| crystal | case | functional | remark | ΔEa,app (covered − clean), with gas-phase reference states [eV] |
|---|---|---|---|---|
| H2O(ads) → OH(ads) + H(ads) on Mo(321) at a PhEt precoverage of 1.2 nm⁻² | 1.67 nm² cell, PhEt: ethylbenzene | optB88-vdW//rev-vdW-DF2 | the same calculation in rev-vdW-DF2 missed its lab check on clean surfaces' barriers; the clean surface's cell may differ in width | 0.06 |
| the reaction SiHCl3* → SiCl3* + H* on Si-terminated tetragonal MoSi2(112) precovered with 1.8 C6H6 per nm² | 1.65 nm² cell | rev-vdW-DF2 | this method missed its lab check on clean surfaces' barriers; only an estimate, as no saddle converged; the clean surface's cell may differ in width | -0.21 |
| reaction Rh(acac)(cod)* → Rh(CH3C(O)CHC(CH2)O)(cod)* + H* on Rh(111) precovered with 10.2 Si per nm² | 1.57 nm² cell, acac: acetylacetonate, cod: 1,5-cyclooctadiene | r2SCAN+rVV10//rev-vdW-DF2 | the same calculation in rev-vdW-DF2 missed its lab check on clean surfaces' barriers; the slab's lower magnetic state isn't used; it binds differently on the clean surface | -0.02 |
| reaction Ru(EtCp)(dmpd)* → Ru(EtCp)* + dmpd* on Ru(10-15) precovered with 5.9 NH per nm² | 1.69 nm² cell, dmpd: 2,4-dimethylpentadienyl | optB88-vdW//rev-vdW-DF2 | the same calculation in rev-vdW-DF2 missed its lab check on clean surfaces' barriers; the layer rearranges into a higher form than its reference, and a lower one may exist; the search may have missed a lower arrangement of the layer; the clean surface was searched harder than the layer | 2.59 |
| reaction chd* → cyclo[CH2CHCHCHCHCH]* + H* on Ir(111) precovered with 1.9 (EtCp) per nm² | 1.61 nm² cell, chd: 1,3-cyclohexadiene | optB88-vdW//rev-vdW-DF2 | the same calculation in rev-vdW-DF2 missed its lab check on clean surfaces' barriers; the clean surface's cell may differ in width | 0.40 |
| dissociation of adsorbed Si3H8 into adsorbed SiH3SiHSiH3 and H on CH2CHCH2-precovered Co/Si-terminated CoSi(100) (3.4 CH2CHCH2/nm²) | slab area 1.17 × 10⁻¹⁴ cm² per cell | RPBE//rev-vdW-DF2 | the layer rearranges into a higher form than its reference, and a lower one may exist; the clean surface's value is doubtful | 2.58 |
| reaction Ru(EtCp)2* → Ru(cyclo[C(CHCH3)CHCHCHCH])(EtCp)* + H* on Al-terminated RuAl(100) precovered with 22.3 Ru per nm² | slab area 1.61 × 10⁻¹⁴ cm² per cell | RPBE//rev-vdW-DF2 | the search may have missed a lower arrangement of the layer; it binds differently on the clean surface | -3.69 |
| the reaction SiH2I2* → SiHI2* + H* on Si-terminated tetragonal WSi2(112) precovered with 6.4 Br per nm² | 1.24 nm² cell | r2SCAN+rVV10//rev-vdW-DF2 | the same calculation in rev-vdW-DF2 missed its lab check on clean surfaces' barriers; the layer has a lower arrangement that the search missed; the surface itself rearranges; the layer rearranges into a higher form than its reference, and a lower one may exist; it binds differently on the clean surface | 1.78 |